breaking of the Al-O bond in a cluster model of Al2O3, Al(OH)2(H2O)-OAl(OH)2(H2O), on reaction with HBr in the aqueous phase, extra explicit H2O: 3, etchant: 1 M and pre-associated, path: alternative to the lowest found, first step: metal binds the incoming group | ωB97M-V/SMD//B3LYP-D4 (remark: this method missed its lab check; the metal has fewer neighbors than in many solids, so may react far more easily than its film; the metal may hold too few waters; ωB97M-V's barriers on metals are below measured ones; forms with a further bridge, which can be much lower, were left out) | activation free energy at 25 °C (largest rise from the reactants or any earlier minimum): 50.4 kJ mol⁻¹